According to PBEsol, a neutral oxygen vacancy (VO) (2-fold site) in CsRbPb2Sn2O7 (P3, no. 143) (cell size N_atoms = 26) has a mean outward shift of the defect site's first shell of neighbours of -0.500 Å and a largest shift of a host atom of 0.509 Å. At the r2SCAN level, antimony at the germanium position (SbGe) in SiGe2N4 (I-42d, no. 122) (1/8 substitution) shows a lattice constant a of 6.838 Å, a lattice constant c of 6.631 Å, a mean distance from the doped site to its 4 nearest neighbours of 2.084 Å and a change in volume per atom of 3.648 %. At the optB86b-vdW level, the epsilon-iron monosilicide (001) surface (P2_13, no. 198) (11.0 Å thick film) (remark: doubtful) shows a work function of 4.75 eV. At the HSE06 level, the dibarium titanate (001) surface (I4/mmm, no. 139) (20.2 Å thick film) shows an electron affinity of 0.98 eV. According to LDA, PbBi (Fm-3m, no. 225) has a computed band gap of 0.00 eV. According to PBE, Na2TaNbO6 (C2) (remark: doubtful) has a mean electron effective mass of 2.53 m_e. At the PBE level, the (110) surface of zinc-blende GaAs (F-43m) (14.2 Å film) shows an ionization energy of 4.91 eV. In the lab, it shows an ionisation energy of 5.47 eV (single crystal, (110) face, cleaved surface, photoelectric yield spectra). At the PBEsol level, a neutral fluorine vacancy (VF) (10-fold site) in ordered Ca0.5Sr0.5F2 (R-3m, no. 166) (cell size N_atoms = 24) shows a net spin moment of the cell of 1 μB and a largest spin moment on one atom of 0.041 μB.